r²SCAN run on Al2 Ta1 Ti3 (space group #187) finished: density = 6.32 g/cm³, energy above competing phases = 57 meV/atom, cohesive energy = 5.16 eV/atom, states at Fermi level = 0.78 per eV per atom
r²SCAN run on N2 Ta1 Zr1 (space group #194) finished: density = 11.09 g/cm³, energy above competing phases = 146 meV/atom, cohesive energy = 7.32 eV/atom, states at Fermi level = 0.45 per eV per atom
r²SCAN+rVV10 run on F12 In1 Na3 Zn4 (space group #26) finished: density = 4.65 g/cm³, energy above competing phases = 31 meV/atom, cohesive energy = 3.82 eV/atom
r²SCAN run on Co2 Ga1 W1 (space group #225) finished: density = 12.24 g/cm³, energy above competing phases = 74 meV/atom, cohesive energy = 5.09 eV/atom, states at Fermi level = 0.43 per eV per atom
r²SCAN run on Ni3 Zn9 Zr1 (space group #12) finished: density = 8.06 g/cm³, energy above competing phases = 5 meV/atom, cohesive energy = 2.79 eV/atom, states at Fermi level = 0.37 per eV per atom
r²SCAN run on Si6 Ta2 Ti1 (space group #21) finished: density = 7.47 g/cm³, energy above competing phases = -8 meV/atom, states at Fermi level = 0.21 per eV per atom
r²SCAN run on Ba1 Pt1 Zn1 (space group #194) finished: density = 8.45 g/cm³, energy above competing phases = -40 meV/atom, cohesive energy = 3.79 eV/atom, states at Fermi level = 0.38 per eV per atom
r²SCAN+rVV10 run on As3 Ga3 In1 P1 (space group #31) finished: density = 5.20 g/cm³, energy above competing phases = 29 meV/atom, cohesive energy = 3.47 eV/atom
r²SCAN+U run on Ce1 Ga1 O3 (space group #62) finished: density = 7.31 g/cm³, energy above competing phases = -21 meV/atom; vs experimental value: Ce1 Ga1 O3 (perovskite): density 7.333 g/cm³ (from unit-cell volume)
r²SCAN run on Fe3Ni5Si (space group P4/mmm) finished: density = 7.84 g/cm³, energy above competing phases = 90 meV/atom, cohesive energy = 4.81 eV/atom, states at Fermi level = 0.50 per eV per atom
r²SCAN+rVV10 run on Ca1 Mg1 O26 Zr12 (space group #148) finished: density = 5.66 g/cm³, energy above competing phases = 47 meV/atom, cohesive energy = 7.44 eV/atom
r²SCAN run on Nb1 Ru15 Ti16 (space group #225) finished: density = 8.47 g/cm³, energy above competing phases = 17 meV/atom, cohesive energy = 6.27 eV/atom, states at Fermi level = 0.35 per eV per atom
r²SCAN run on K3 O4 Pt1 (space group #139) finished: density = 4.45 g/cm³, energy above competing phases = -15 meV/atom, cohesive energy = 3.68 eV/atom
r²SCAN run on O2 Sr1 Zn1 (space group #62) finished: density = 5.59 g/cm³, energy above competing phases = -13 meV/atom, cohesive energy = 4.56 eV/atom
r²SCAN run on Cr23C6-type Ni20Al3B6 finished: density = 7.85 g/cm³, energy above competing phases = -18 meV/atom, cohesive energy = 5.24 eV/atom, states at Fermi level = 0.45 per eV per atom
r²SCAN run on LaRuH5 (space group Immm) finished: density = 5.64 g/cm³, cohesive energy = 3.65 eV/atom